Calculated properties

1. W (110), bare, HfCl4 adsorbed on a full inhibitor layer of acetic acid (bound by AcOH → C2H3O2* + ½ H2; 7.4 per nm²), less one molecule per cell,, 1.48 nm² of surface per supercell: r²SCAN+rVV10 (remark: not checked against measurements; a better pose may have been missed) molecular adsorption energy (negative if bound) -0.37 eV
2. amorphous SiO2 with 4.1 OH/nm², (benzene)(1,3-cyclohexadiene)ruthenium adsorbed on a full inhibitor layer of bis(dimethylamino)dimethylsilane (bound by SiMe2(NMe2)2 + H* → SiC4H12N* + C2H7N; 2.1 per nm²), 1.45 nm² of surface per supercell: r²SCAN+rVV10 (remark: not checked against measurements; one patch of a glass that a learned potential made; the slab has a lower form) molecular adsorption energy (negative if bound) -0.77 eV
3. bare Ru(0001), bis(2,4-dimethylpentadienyl)ruthenium adsorbed on a full inhibitor layer of butanethiol (bound by BuSH → C4H9S* + ½ H2; 5.7 per nm²), 1.57 nm² cell: rev-vdW-DF2//r²SCAN+rVV10 (remark: not checked against measurements) molecular adsorption energy (negative if bound) -0.48 eV
4. amorphous Si3N4 with 4.3 NH2 and 4.3 NH per nm², trichloro(cyclopentadienyl)hafnium adsorbed on a full inhibitor layer of acetylacetone (enol) (bound by Hacac + NH2* → C5H7O2* + NH3; 3.4 per nm²), less one molecule per cell,, 1.16 nm² cell: optB88-vdW//r²SCAN+rVV10 (remark: not checked against measurements; one patch of a glass that a learned potential made; the slab has a lower form) molecular adsorption energy (negative if bound) -1.14 eV
5. amorphous Al2O3 with 7.2 OH per nm², H2 adsorbed on a full inhibitor layer of trichloro(propyl)silane (bound by Si(nPr)Cl3 + H* → SiC3H7Cl2* + HCl; 2.7 per nm²), 1.11 nm² cell: HSE06-D3(BJ)//r²SCAN+rVV10 (remark: r2SCAN+rVV10 missed its lab check on layers' densities and losses; one patch of a glass that a learned potential made; the slab has a lower form) molecular adsorption energy (negative if bound) -0.13 eV
6. TiN (100), bare, bis(cyclopentadienyl)ruthenium adsorbed on a full inhibitor layer of trimethoxy(propyl)silane (bound by Si(nPr)(OMe)3 → SiC5H13O2* + CH3O*; 1.7 per nm²), 1.78 nm² of surface per supercell: optB88-vdW//r²SCAN+rVV10 (remark: not checked against measurements) molecular adsorption energy (negative if bound) -0.61 eV